DFT results

1. dissociation of adsorbed HCN into adsorbed CN and H on the Al/Sc-terminated Al3Sc(111) surface: harmonic transition-state theory on rev-vdW-DF2 (remark: this method missed its lab check on barriers) 200 °C forward rate constant, log10(k/s⁻¹) 3.1, 300 °C forward rate constant, log10(k/s⁻¹) 4.9, 400 °C forward rate constant, log10(k/s⁻¹) 6.2, log10 of the reaction probability per incident gas molecule at 300 °C 0.0
2. thermal ALD cycle MoF5 → purge → Si2H6 → purge for Mo3Si on the Si-terminated (110) surface of Mo3Si, doses: 10 Pa for 2 s then 100 Pa for 10 s, with 5 s purges: a mean-field microkinetic model on r2SCAN+rVV10//rev-vdW-DF2 (worse than guessing on published processes) (remark: this model missed its lab check; growth from the precursor alone may be false; some by-products' volatility is assumed; saturation is unsure, as dense layers rebuild the surface; self-limited growth, off the film's composition; the amount may depend on the film's assumed reach) net Mo deposition per ALD cycle at 300 °C 15 atoms/nm², net Si deposition per ALD cycle at 300 °C 30 atoms/nm², net Mo deposition per ALD cycle at 400 °C 14 atoms/nm², net Si deposition per ALD cycle at 400 °C 27 atoms/nm²
3. anatase-phase TiO2 with 2 Lu substituted for Ti and 1 O atom removed in a cell of 12 formula units, lowest-energy config. found, stress σ = 0, s.g. P1: r2SCAN+rVV10 (remark: not checked against measurements) Lu-site ECoN 5.9, maximum atomic displacement of Lu relative to its ideal position 0.20 Å, maximum atomic displacement of O relative to its ideal position 0.57 Å
4. 3C-SiC (space group F-43m), interstitial W: G₀W₀@r2SCAN + r2SCAN relaxation energies (remark: a lower state may be missing; spin-orbit coupling matters here, and is left out; less sure for a partly filled d or f shell; an unsure finite-size correction; not converged with the cell's size; not checked against measurements) transition level ε(4+/3+) measured from the VBM 0.33 eV
5. gas-phase oxidative addition Ir(EtCp)(CO) + H2 → IrH2(EtCp)(CO): PW6B95-D3(BJ)//ωB97X-D3(BJ) (remark: the same calculation in ωB97M-V missed its lab check on transition metals' reaction enthalpies; strong spin-orbit coupling is left out) enthalpy change from reactants to products at 298 K -236.0 kJ mol⁻¹
6. amorphous InGaZnO4 surface at a coverage of 6.9 OH per nm², Cl atom (bonded to In; accepting an H bond from O; one of 2 alike) of intact adsorbed InCl3, adsorbed at a surface density of 0.86 × 10¹⁴ per cm²: r2SCAN ΔSCF on r2SCAN+rVV10 geometries (remark: not checked against measurements; one small patch, and a learned potential made the glass; the surface is metastable, as it has a lower form; partly dissociated, with a bond stretched by over 18%; a bond of the surface opens) Cl 2p3/2 CLS vs. In-bonded Cl in gas-phase InCl3 -2.31 eV, Cl 2p3/2 initial-state shift vs. In-bound Cl in InCl3(g) -1.26 eV, final-state contribution to the Cl 2p3/2 core-level shift relative to Cl bonded to In in gas-phase InCl3 -1.05 eV
7. ionizing collision of an electron with a free SiO(OH) molecule producing Si(OH) + O⁺ + 2e: B2GP-PLYP-D3(BJ)//ωB97X-D3(BJ) (remark: not checked against measurements) thermochemical reaction threshold ΔE(0 K) 19.33 eV
8. hexagonal La2O3 (space group P-3m1), interstitial Ag: HSE (remark: a lower state may be missing; less sure for a partly filled d or f shell; r2SCAN misplaces the host's 4f levels; the host's gap may be too narrow; this method missed its lab check) transition level ε(3+/2+) measured from the VBM 0.52 eV, transition level ε(3+/2+) measured down from the CBM 4.75 eV, transition level ε(2+/1+) measured from the VBM 0.77 eV, transition level ε(2+/1+) measured down from the CBM 4.50 eV, transition level ε(1+/1-) measured from the VBM 3.99 eV, transition level ε(1+/1-) measured down from the CBM 1.28 eV
9. amorphous Ta2O5 with 4.7 OH per nm², reaction [C2H5O]* + Hf(NMe2)4 → NMe2* + [C2H5O]Hf(NMe2)3 (Hf(NMe2)4 = tetrakis(dimethylamido)hafnium) at a full inhibitor layer of ethanol (bound by EtOH + OH* → C2H5O* + H2O; 4.7 per nm²), 1.27 nm² cell: optB88-vdW//r2SCAN+rVV10 (remark: not checked against measurements; one patch of a glass that a learned potential made; the slab has a lower form) reaction energy including product desorption, relative to the separated reactants -0.22 eV
10. clean (2×1)-reconstructed Si0.25Ge0.75(001) under −3.0% epitaxial strain, matched to Si, reaction PH3(g) → PH2* + H* (dissociative adsorption) at the two atoms of one dimer (bare Si and bare Si), in-plane supercell area 2.36 nm²: transition-state theory on HSE06-D3(BJ)//r2SCAN+rVV10 (remark: r2SCAN+rVV10 missed its lab check on barriers; one random arrangement of the alloy) log10 k (s⁻¹) for barrier crossing from the adsorbed state, 300 °C 6.1, log10 k (s⁻¹) for barrier crossing from the adsorbed state, 400 °C 7.0, log10 k (s⁻¹) for barrier crossing from the adsorbed state, 500 °C 7.7
11. a-In–Ga–Zn–O with cation ratio In:Ga:Zn = 1:1:2, Ga atom (bonded to 4 O; 3.69 Å from the defect) at an O vacancy (charge +2; the missing O was bonded to 1 In, 1 Ga and 2 Zn; nearest metals Zn at 2.4 Å, In at 2.4 Å, Zn at 2.6 Å, Ga at 2.8 Å and Ga at 3.6 Å): LAK on r2SCAN geometries (remark: such values missed their lab check; a learned potential made the glass; includes a lasting rearrangement of the glass) gallium-71 quadrupolar coupling C_Q -21.2 MHz
12. amorphous SiO2 with 4.1 OH per nm², carrying the product of O-H* + MoCp2H2 → O-MoH(C5H5)2* + H2, reaction MoH(C5H5)2* + H2 → MoH2(C5H5)* + CpH, 1.45 nm² surface unit cell, gas-phase pressure of 10 Pa: transition-state theory on r2SCAN+rVV10 (remark: not checked against measurements; from a constrained structure, not a true saddle; one patch of a glass that a learned potential made; the precursor's own reaction is doubtful; the slab has a lower form; with estimated vibrations) Arrhenius Ea of the reaction from the adsorbed state at 250 °C 1.87 eV, log10 A (s⁻¹), reaction from the adsorbed state, 250 °C 11.5, log10 of the surface reaction rate constant relative to the adsorbed state, k in s⁻¹, T = 250 °C -6.5, lg of the reactive collision probability at the surface at 250 °C -19.2
13. the gas-phase reaction TeHEt → Te + C2H6: CCSD(T)//PBE0-D3(BJ) (remark: not checked against measurements; the products need a change of spin) ΔH‡_298K for a single step 161.0 kJ mol⁻¹
14. wurtzite AlN, N on the Al site, charge +2, atom: N with 4 N at 1.57 to 1.58 Å, part of the defect: HSE06 ΔSCF on r2SCAN geometries (remark: such values missed their lab check) N 1s core-level shift (CLS) referenced to the ideal bulk crystal 8.77 eV
15. clean copper (111) surface, reaction RuCp2 → Ru(C5H5)* + C5H5* (RuCp2 = bis(cyclopentadienyl)ruthenium), in-plane cell area 0.88 nm²: rev-vdW-DF2//r2SCAN+rVV10 (remark: not checked against measurements) E(adsorbed products) − E(separated reactants) -0.12 eV
16. one Br-for-Sc substitution 2.6 Å deep in ScSi(010) with Sc termination, axes c < a < b, Br relaxes off the site: rev-vdW-DF2 (remark: this method missed its lab check on pure metals; run without spin, though it may be magnetic; reference state: run without spin, though it may be magnetic; reference state: metastable, as a structure with a displaced host atom lies lower) energy of segregation from the corresponding site 4.8 Å deep to this site (negative if favorable) 0.06 eV
17. gaseous GaC6H16NO in the saturated vapor over solid Ga2(dmae)2(Me)4, molecular crystal, space group Pna21, hypothetical packing copied from the In analogue: r2SCAN+rVV10//rev-vdW-DF2 (remark: the same calculation in rev-vdW-DF2 missed its lab check on differences between like compounds; melting and decomposition are ignored) mole fraction in the saturated vapor at a total pressure of 1 Torr 0.14
18. substitutional Ir on the Mo site in freestanding 2H-MoSe2 monolayer: dielectric-dependent range-separated hybrid r2SCAN (remark: such values missed their lab check) transition level ε(0/1-) measured from the VBM 1.90 eV, transition level ε(0/1-) measured down from the CBM 0.54 eV, absolute (0/-1) transition level (vacuum level = 0) -4.09 eV
19. amorphous In-Ga mixed oxide with a molar In-to-Ga ratio of 1:5, O atom (neighbours Ga at 1.88 Å (which has 4 O), Ga at 1.98 Å (5 O), Ga at 2.10 Å (5 O), Ga at 2.23 Å (6 O); H at 2.25 Å; 2.25 Å from the defect) at interstitial H (charge 0; as H on metal; nearest metals Ga at 2.1 Å, Ga at 2.2 Å, Ga at 2.9 Å, Ga at 2.9 Å and In at 3.1 Å): HSE06 on r2SCAN geometries (remark: a learned potential made the glass; the structure isn't a minimum in HSE06; this form is never the stable one in HSE06) isotropic hyperfine interaction constant of the ¹⁷O nucleus -28.6 MHz, smallest-magnitude principal value of the ¹⁷O hyperfine tensor -14.6 MHz, principal ¹⁷O hyperfine coupling constant of intermediate magnitude -14.9 MHz, principal ¹⁷O hyperfine coupling constant of largest magnitude -56.1 MHz
20. tetragonal (P42/nmc) HfO2 doped with 6.25 at.% Si (cation basis), in-plane lattice fixed to the polar phase's (111) plane at +2% biaxial strain, most stable orientation of this phase, one Hf30Si2O64 special quasirandom structure: LDA (remark: not checked against measurements; the tetragonal cell is distorted, and is tetragonal only on average) average high-frequency dielectric constant ε∞ 5.02
21. one Sr atom on free-standing pristine monolayer InSe, where it lands: r2SCAN+rVV10 Bader charge of Sr 1.47 e, d_min(Sr–Se) 2.93 Å
22. bare wurtzite ZnO(10-10), reaction Zn(dmae)2* + 2 H* (on O) → Zn vacancy holding 2 H + Zn(dmae)2(g) (dmae = 2-dimethylaminoethoxide) at a top Zn atom (originally bonded to 3 O), 1.34 nm² cell: rev-vdW-DF2//r2SCAN+rVV10 (remark: not checked against measurements; crowded by its periodic images) desorption energy of the etching product 4.00 eV
23. sudburyite (PdSb), r²SCAN geometry: GGA-PBEsol average Fermi velocity 9.36 ×10⁵ m/s
24. cubic Rh (space group Fm-3m), W solute atom at an Rh lattice site, coherent TB on (111),: r²SCAN (remark: this method missed its lab check) change in fault energy per 1% of sites, estimated for a dilute random solid solution -8.0 mJ/m²